Simulation summary

Calculations on Al substituting for Ge in hexagonal-diamond Ge (P63/mmc) (under +2.4% of biaxial strain in the (0001) plane, 2.08% Al) with LDA yield a theoretical energy gap between occupied and unoccupied states of 0.000 eV.